Computed values

Pb2HfNbO6 [I4mm, tetragonal]
functional: HSE06 hybrid DFT
remark: doubtful: it includes the strain energy of another functional's geometry
relative energy vs. the P4/mmm polymorph: -6.12 meV per atom

V-Cu compound VCu$_{3}$ [Pmmn]
functional: BLYP+SOC
remark: doubtful: it includes the strain energy of another functional's geometry
relative energy vs. the P4/mmm polymorph: 97.47 meV per atom

Ag-Ru compound AgRu [Pm$\bar{3}$m]
functional: DFT-LDA
remark: doubtful: it includes the strain energy of another functional's geometry
relative energy vs. the P4/mmm polymorph: 232.2 meV per atom

calcium lead tin oxide (CaPbSn$_{2}$O$_{6}$) [Pmm2]
functional: WC
remark: doubtful: it includes the strain energy of another functional's geometry
relative energy vs. the P4/mmm polymorph: -23.46 meV per atom

V-Pd-Au compound VPd$_{2}$Au [R$\bar{3}$m]
functional: SCAN
remark: doubtful: it includes the strain energy of another functional's geometry
relative energy vs. the P4/mmm polymorph: 73.12 meV per atom

barium tin titanium oxide (Ba$_{2}$SnTiO$_{6}$) [P4/mmm], started as Pmm2
functional: MACE-MPA-0 (machine-learned potential)
relative energy vs. the P4/mmm polymorph: 0.00 meV per atom

LiBi [R-3m]
functional: DFT (PBEsol)
remark: doubtful
relative energy vs. the P4/mmm polymorph: 45.91 meV per atom

FePt (iron platinum) [R$\bar{3}$m]
functional: RPA@PBEsol
remark: doubtful: it includes the strain energy of another functional's geometry
relative energy vs. the P4/mmm polymorph: 100.1 meV per atom

Au2CdZn [I4/mmm]
functional: LDA (VWN)
remark: doubtful: it includes the strain energy of another functional's geometry
relative energy vs. the P4/mmm polymorph: 53.67 meV per atom

Au-Cu-Al compound AuCu$_{2}$Al [F$\bar{4}$3m]
functional: RPA@r2SCAN
relative energy vs. the P4/mmm polymorph: 15.96 meV per atom

Ag7Cu [C2/m]
functional: DFT-LDA
remark: doubtful: it includes the strain energy of another functional's geometry
relative energy vs. the P4/mmm polymorph: 15.20 meV per atom

CoNi [R-3m]
functional: r2SCAN+SOC
remark: doubtful: it includes the strain energy of another functional's geometry
relative energy vs. the P4/mmm polymorph: 24.03 meV per atom

ThPb [R-3m]
functional: PET-OMat-S (machine-learned potential)
relative energy vs. the P4/mmm polymorph: 119.4 meV per atom

Ba$_{2}$FeNbO$_{6}$ (BFN) [Fm$\bar{3}$m]
functional: LAK
remark: doubtful: it includes the strain energy of another functional's geometry
relative energy vs. the P4/mmm polymorph: -38.55 meV per atom

Y-Zn-In compound Y$_{2}$ZnIn [Fm$\bar{3}$m]
functional: HSE12
remark: doubtful: it includes the strain energy of another functional's geometry
relative energy vs. the P4/mmm polymorph: 9.67 meV per atom